compound  space group  case  theory  remark  result
SrMg2Rh  Cmcm  (001) surface, 12.0 Å film  DFT-PBEsol  -  surface energy γ 0.80 J m⁻²
Co2 Ni2 Ru1  C2/m  (100) surface, 10.8 Å slab  DFT-r2SCAN  -  surface energy γ 2.50 J m⁻²
C2 N1 Te3 Y6  C2/m  -  DFT-HSE06  -  calculated band gap 0.00 eV
TaAs2  C2/m  (010) surface, 6.7 Å film  DFT-PBEsol  -  surface energy γ 1.86 J m⁻²
O4 Sb1 Tl1  Cmmm  -  DFT-r2SCAN  -  V/N 13.2 A^3/atom
Cd3Ga2GeO8  Cm  neutral Cd vacancy (site 3 of 3), 28-atom cell  DFT (LDA)  -  total spin moment per cell 2 μ_B; maximum site-projected spin moment 0.537 μ_B
Nb3Co2Rh  Cm  -  GAM  doubtful: it includes the strain energy of another functional's geometry  excess enthalpy over a mechanical mixture of P2/m NbRh and P2/m NbCo 23.11 meV/atom
BaRhPd2Ga4  R-3m  (11-20) surface, 6.4 Å film  DFT-r2SCAN  -  surface energy γ 0.93 J m⁻²
Ca1 Co1 Ge2 Mn1  I-4m2  (100) surface, 3.9 Å slab  GAM  -  near-Fermi-level density of states (DOS, window half-width ≈ 0.2 eV) 0.624 states/eV per atom; spin polarization near the Fermi level -5.36 %; maximum site-projected spin moment 3.694 μ_B
Co1 Ge2 Ir1 Mn2 Ti2  P-4m2  Fe_{Co}, sublattice concentration 1/4  DFT-r2SCAN  -  near-Fermi-level density of states (DOS, window half-width ≈ 0.4 eV) 0.475 states/eV per atom
Se2 Sn1 Te2 Ti1  P2/m  neutral Sn_{Ti}, 24-atom cell, chemical potentials of the pure elements  DFT (LDA)  doubtful: it includes the strain energy of another functional's geometry  ΔEf 2.11 eV
Ag4 Ge1 Hg2 S8 Si1  Pm  -  DFT-r2SCAN  -  V/N 22.7 A^3/atom
CsKI2O6  Pm  -  DFT-HSE06  -  calculated band gap 3.94 eV
BaSr15  P4/mmm  neutral Sr vacancy (site 1 of 7), 32-atom cell, Sr-rich  DFT-PBEsol  -  ΔEf 1.08 eV
Ba2 Bi1 Hg1 Sb1  Cmc2_1  (100) surface, 4.9 Å slab  HISS  -  calculated smallest direct gap 1.482 eV
orthorhombic TlO4Cl  Pnma  (001) surface, 7.5 Å film  HSEsol+SOC  doubtful: it includes the strain energy of another functional's geometry  surface energy γ 0.08 J m⁻²
C4 N1 Zr5  Immm  neutral Vac_{Zr} (site 3 of 3), supercell of 30 atoms  DFT (LDA)  -  near-Fermi-level density of states (DOS, window half-width ≈ 0.4 eV) 0.234 states/eV per atom
Au3 Bi2 Mg8  Cmmm  (010) surface, 14.6 Å slab  DFT-HSE06  -  work function 4.47 eV
In2Al3GaP4As2  C2  -  DFT-r2SCAN  -  V/N 22.9 A^3/atom
NbRu4CuAl4  Amm2  neutral Al-on-Ru antisite (next to 4 Al, 4 Nb and 6 Ru), 40-atom cell, from the pure elements  DFT-HSE06  doubtful: it includes the strain energy of another functional's geometry  ΔEf 1.80 eV
HgZn2S2Se  R3m  As substituting for S (next to 4 Zn), 1 in 8  DFT-HSE06  doubtful  calculated max. energy gap near EF 1.078 eV; total spin moment per cell 0.000 μ_B; maximum site-projected spin moment 0.000 μ_B
CoI2O6  P21  N substituting for O (site 1 of 6), 1 in 24  r²SCAN+rVV10  -  total spin moment per cell 13 μ_B; maximum site-projected spin moment 2.787 μ_B
Cl3 Mo1 S2  P2_1/c  neutral Vac_{Cl} (site 2 of 3), supercell of 24 atoms  optB88-vdW  -  calculated energy separation between the highest filled and lowest empty states 0.423 eV
Ca1 P3 Rh4  P4/mmm  neutral Vac_{P} (8-fold site), supercell of 32 atoms  SCAN+rVV10  -  near-Fermi-level density of states (DOS, window half-width ≈ 0.4 eV) 0.320 states/eV per atom